Simulation summary

compound, symmetry, functional, result
Fe3GaSn2, P6/mmm, r2SCAN, lattice constant a 5.129 Å; lattice constant c 4.508 Å; density 7.674 g/cm³; mean distance to the nearest neighbour 2.609 Å
B2NP, Amm2, r2SCAN+rVV10, volume 12 Å³/atom